Calculated properties

| compound | case | functional | remark | intensity-weighted centroid of the harmonic frequencies [cm⁻¹] |
|---|---|---|---|---|
| low-cristobalite SiO2(101) (single-silanol coverage: 4.9 nm⁻²) | band of the bend of OH bonded to Si (2 modes per cell) at the reacting site after the step O-MoCl4* + H2O → O-MoCl3(OH)* + HCl (earlier: MoCl5 binds at O-H and loses Cl as HCl), A_cell = 1.6 nm² | r2SCAN+rVV10 | such values missed their lab check in r2SCAN+rVV10; the product may have lower forms | 1007 |
| Si(001)-(2×1) surface terminated with hydrogen except at the reaction site | band of the antisymmetric deformation of GeH3 bonded to Si (4 modes per cell) at the reacting site after the step Ge2H6(g) → GeH3* + GeH3* (at the two atoms of one dimer (bare Si and bare Si)), A_cell = 2.4 nm² | rev-vdW-DF2 | the product may have lower forms | 847 |